DFT results

missing O atom near the interface of amorphous HfO2 with amorphous InGaZn4O7, 0.6 Å from interface 1 in a-InGaZn4O7, coordinated by 1 Ga, 1 Hf and 1 Zn by HSE (remark: one site in one model; one charge is only metastable; the glass itself may hold the carrier; a nearby site is lower; a lower state of another sort isn't counted; includes a wider rearrangement of the stack; not converged with the cell's size; a lower structure may be missing; this method missed its lab check; includes rebonding) -> vertical transition level relative to the a-InGaZn4O7 valence band maximum, q = +1 → +2 1.54 eV, Franck-Condon relaxation energy in charge state +2 after the vertical transition from +1 1.89 eV, configuration-coordinate difference ΔQ between the +2 and +1 charge states 31.6 amu^½ Å